{"compound": "MoGeSi(110) slab", "space_group": "I4mm, No. 107", "system": "4.6 Å thick film", "method": "DFT-PBEsol", "density of states within about 0.2 eV of the Fermi level [states/eV per atom]": 0.746}
{"compound": "ordered W₀.₅Mo₀.₅Se₂", "space_group": "Pmma, No. 51", "system": "Va_{Se} (q = 0) (next to 2 Mo and 1 W), pure-element reservoirs, 24-atom supercell", "method": "r2SCAN+rVV10", "remark": "doubtful: it includes the strain energy of another functional's geometry", "formation energy [eV]": 3.49}